An O atom (bonded to 2 In and 2 Zn; 2.81 Å from the defect) at interstitial H (charge -1; as a hydroxyl; nearest metals Zn at 2.2 Å, Zn at 2.3 Å, In at 2.5 Å, In at 2.6 Å and In at 2.7 Å) in InGaZnO4 quenched into the amorphous state at 270 K ps⁻¹ was studied in DFT-r2SCAN (remark: not checked against measurements; a learned potential made the glass; metals trap two of the electrons, and in HSE06 such forms are almost never as stable as charge +1; includes a lasting rearrangement of the glass; without the cell's charged background, about 0.2 eV higher per unit of positive charge; with the core hole its sign may differ), where its initial-state O 1s binding-energy shift (relative to its element's mean in the defect-free film) equals 0.19 eV and its initial-state O 1s binding-energy shift (relative to the same atom without the defect) equals 0.08 eV. Within DFT-r2SCAN, an O atom (bonded to 4 In; 2.65 Å from the defect) at an O vacancy (charge +2; the missing O was bonded to 4 In; nearest metals In at 2.3 Å, In at 2.4 Å, In at 2.4 Å, In at 2.8 Å and In at 3.4 Å) in amorphous In-Ga-Zn oxide (In:Ga:Zn = 10:1:1) (remark: not checked against measurements; a learned potential made the glass; without the cell's charged background, about 0.2 eV higher per unit of positive charge; with the core hole its sign may differ) is found to have an initial-state O 1s binding-energy shift (relative to its element's mean in the defect-free film) of 0.27 eV and an initial-state O 1s binding-energy shift (relative to the same atom without the defect) of 0.41 eV.